{"compound": "A15 V3Co", "system": "substitutional Ge on the Co site, 1 in 8", "method": "r2SCAN-L", "remark": "doubtful: it includes the strain energy of another functional's geometry", "substitution energy [eV]": -0.19}
{"compound": "C14 Laves phase ScTc2", "space_group": "P63/mmc", "system": "Zr substituting for Sc, 1 in 12", "method": "r2SCAN", "substitution energy [eV]": -0.13}
{"compound": "h-ditungsten trinitride", "system": "substitutional P on the N site (3-fold site), 1 in 24", "method": "vdW-DF-C09", "remark": "doubtful: it includes the strain energy of another functional's geometry", "substitution energy [eV]": 0.17}
{"compound": "Sr2In3GaO8", "space_group": "R-3m", "method": "MACE-MPA-0 (machine-learned potential)", "shear modulus (Hill average) [GPa]": 32.00, "Young's modulus (Hill average) [GPa]": 87.64, "highest zone-centre vibration of the computed cell [cm⁻¹]": 575.6, "energy of mixing from SrIn2O4 and SrGa2O4 in the Fd-3m structure [meV/atom]": 8.522, "Poisson's ratio (Hill average)": 0.369, "longitudinal speed of sound in a polycrystal [km/s]": 5.229}
{"compound": "Mg2HfPb", "space_group": "P4/mmm", "method": "HSE06", "density of states within about 0.4 eV of the Fermi level [states/eV per atom]": 0.395}
{"compound": "TaRh3(0001) surface", "space_group": "R-3m", "system": "4.4 Å film", "method": "r2SCAN", "surface energy [J/m²]": 2.43}
{"compound": "InMnF3(100) surface", "space_group": "C2/m", "system": "21.6 Å film", "method": "HISS", "remark": "not the ground state", "theoretical band gap [eV]": 3.50}
{"compound": "PdTeSe(010) surface", "space_group": "P2_1/m", "system": "7.8 Å film", "method": "HLE17", "density of states within about 0.2 eV of the Fermi level [states/eV per atom]": 0.585}